| Formula | Symmetry | Functional | Theoretical density [g/cm^3] | Energy relative to the most stable decomposition products [meV per atom] | Cohesive energy [eV atom⁻¹] | Total DOS at the Fermi energy [per eV per atom] |
|---|---|---|---|---|---|---|
| Ti3InO | Pm-3m | DFT (r2SCAN) | 6.14 | 52 | 5.10 | 0.64 |